First-principles data

r2SCAN run on NbPt (Pmma) finished: magnetic moment = 0.0 Bohr magnetons per atom
r2SCAN run on thallium indium diselenide (R3̄m) finished: magnetic moment = 0.0 Bohr magnetons per atom
r²SCAN+rVV10 run on Rb₃Mg₂BrCl₆ (P4/mmm) finished: magnetic moment = 0.0 Bohr magnetons per atom
r²SCAN+rVV10 run on cesium niobate (Fd3̄m) finished: magnetic moment = 0.0 Bohr magnetons per atom
r2SCAN run on Ta₂NbC₂P (P6₃/mmc) finished: magnetic moment = 0.0 Bohr magnetons per atom
PBEsol run on AgAuPbSn₄Bi (I4̄) finished: magnetic moment = 0.0 Bohr magnetons per atom
r2SCAN run on V₂Ru (I4/mmm) finished: magnetic moment = 0.0 Bohr magnetons per atom
r²SCAN+rVV10 run on GaV₅F₂₄ (P1̄) finished: magnetic moment = 0.0 Bohr magnetons per atom
HSE06 run on Be₅Si₃P₆Te₂ (I4̄3m) finished: magnetic moment = 0.0 Bohr magnetons per atom
r2SCAN run on Ca₂GdO₃ (P3̄m1) finished: magnetic moment = 0.0 Bohr magnetons per atom
r²SCAN+rVV10 run on ordered Li₂Hg₀.₅Cd₀.₅SnS₄ (P1) finished: magnetic moment = 0.0 Bohr magnetons per atom
HSE06 run on Zn4O(SeO4)3 (F-43c) finished: magnetic moment = 0.0 Bohr magnetons per atom
r2SCAN run on Nb₁₄CrB₃₀ (P6/mmm) finished: magnetic moment = 0.1 Bohr magnetons per atom
r2SCAN run on hafnium digermanide (C2/m) finished: magnetic moment = 0.0 Bohr magnetons per atom
r²SCAN+rVV10 run on CsSr5N10 (Cmmm) finished: magnetic moment = 0.0 Bohr magnetons per atom
HSE06 run on magnesium metastannate (Ibca) finished: magnetic moment = 0.0 Bohr magnetons per atom
r2SCAN run on sodium sulfite (P3̄) finished: magnetic moment = 0.0 Bohr magnetons per atom
r²SCAN+rVV10 run on Ba₄N₂I (R3̄m) finished: magnetic moment = 0.0 Bohr magnetons per atom
r2SCAN run on Ba₃AuO₄ (Pmma) finished: magnetic moment = 0.0 Bohr magnetons per atom
r2SCAN run on ZnAl₃SnN₅ (I4̄) finished: magnetic moment = 0.0 Bohr magnetons per atom
r²SCANh run on ordered Sr₀.₅Ca₀.₅O₂ (C2) finished: magnetic moment = 0.0 Bohr magnetons per atom
r2SCAN run on TlHg₂Nb₃O₁₀ (P3m1) finished: magnetic moment = 0.0 Bohr magnetons per atom
r²SCAN+rVV10 run on Sn₃Se₄S (C2/m) finished: magnetic moment = 0.0 Bohr magnetons per atom
r2SCAN run on KAgAl₃ (I4mm) finished: magnetic moment = 0.0 Bohr magnetons per atom